DFT (PBE) run on lutetium scandium gallium nitride LuScGaN3 (I4mm, no. 107) (remark: doubtful: the gap is so narrow that the bands may be inverted) finished: hole eff. mass (directional harmonic avg.) = 0.300 m_0
GLLB-SC run on 3C-SiC (F-43m, no. 216), uniaxially strained by +3% along [110], zero transverse strain finished: hole eff. mass (directional harmonic avg.) = 0.440 m_0; vs experiment: unstrained SiC (3C, F-43m): hole mass 0.45 m_e
AM05 run on lead lanthanum tantalum oxide Pb3LaTa3O12 (R3m, no. 160) finished: hole eff. mass (directional harmonic avg.) = 0.862 m_0
PW91 run on ScTaO4 (P-4m2) finished: hole eff. mass (directional harmonic avg.) = 1.311 m_0